Calculated properties

amorphous Al2O3 with 7.2 OH per nm², reaction Mo(CO)6 → Mo(CO)5* + CO at a full inhibitor layer of ethanol (bound by EtOH + OH* → C2H5O* + H2O; 5.4 per nm²), less one molecule per cell,, 1.11 nm² cell, gas at 10 Pa by transition-state theory on HSE06-D3(BJ)//r2SCAN+rVV10 (remark: not checked against measurements; an unconfirmed saddle; one patch of a glass that a learned potential made; the slab has a lower form; with estimated vibrations) → log10 k_fwd (k_fwd in s⁻¹, adsorbed reactant) at 250 °C -20.2
amorphous SiO2 surface bearing 4.1 OH groups per nm², reaction O-H* + Ru(tmm)(CO)3 → O-Ru(CO)3(tmm·H)* (Ru(tmm)(CO)3 = tricarbonyl(trimethylenemethane)ruthenium) at a full inhibitor layer of benzotriazole (bound by benzotriazole + OH* → C6H4N3* + H2O; 2.1 per nm²), surface cell area 1.45 nm², p = 10 Pa by transition-state theory on HSE06-D3(BJ)//r2SCAN+rVV10 (remark: not checked against measurements; one patch of a glass that a learned potential made; the slab has a lower form; with estimated vibrations) → log10 k_fwd (k_fwd in s⁻¹, adsorbed reactant) at 250 °C -2.2
β-Si3N4(0001) surface terminated with 6.0 OH nm⁻² and 6.0 NH nm⁻², reaction O-[C3H9Si]* + Ru(EtCp)2 → O-Ru(EtCp)* + [C3H9Si]EtCp (Ru(EtCp)2 = bis(ethylcyclopentadienyl)ruthenium) at a full inhibitor layer of (dimethylamino)trimethylsilane (bound by SiMe3(NMe2) + H* → SiC3H9* + C2H7N; 2.0 per nm²), surface cell area 1.50 nm², p = 10 Pa by transition-state theory on HSE06-D3(BJ)//r2SCAN+rVV10 (remark: not checked against measurements; from a constrained structure, not a true saddle; the slab has a lower form; with estimated vibrations) → log10 k_fwd (k_fwd in s⁻¹, adsorbed reactant) at 250 °C -40.1
bare Ru(0001), reaction Hf(MeCp)2Me(OMe) → Hf(MeCp)2(OMe)* + Me* (Hf(MeCp)2Me(OMe) = methoxo(methyl)bis(methylcyclopentadienyl)hafnium) at a full inhibitor layer of butanal (bound by butanal → C4H7O* + ½ H2; 3.8 per nm²), 1.57 nm² cell, gas at 10 Pa by transition-state theory on optB88-vdW//r2SCAN+rVV10 (remark: not checked against measurements; with estimated vibrations) → log10 k_fwd (k_fwd in s⁻¹, adsorbed reactant) at 250 °C -4.5
amorphous HfO2 surface bearing 6.7 OH groups per nm², reaction [C6H5S]* + HfCp(NMe2)3 → NMe2* + [C6H5S]Hf(C5H5)(NMe2)2 (HfCp(NMe2)3 = (cyclopentadienyl)tris(dimethylamido)hafnium) at a full inhibitor layer of benzenethiol (bound by PhSH + OH* → C6H5S* + H2O; 4.2 per nm²), less one molecule per cell,, surface cell area 1.19 nm², p = 10 Pa by transition-state theory on HSE06-D3(BJ)//r2SCAN+rVV10 (remark: not checked against measurements; from a constrained structure, not a true saddle; one patch of a glass that a learned potential made; with estimated vibrations) → log10 k_fwd (k_fwd in s⁻¹, adsorbed reactant) at 250 °C -7.9